## amorphous InGaZnO₄ cooled from the melt at 270 K/ps, Zn atom (bonded to 4 O; 2.70 Å from the defect) at interstitial H (charge -1; as a hydroxyl; nearest metals Zn at 2.4 Å, Ga at 2.4 Å, Ga at 2.5 Å, In at 2.7 Å and Zn at 2.7 Å)
HSE06 on r2SCAN geometries results
remark: such values missed their lab check; a learned potential made the glass; the structure isn't a minimum in HSE06; it may ionize in a larger cell; metals trap two of the electrons, and in HSE06 such forms are almost never as stable as charge +1
quadrupole coupling C_Q of ⁶⁷Zn: 15.6 MHz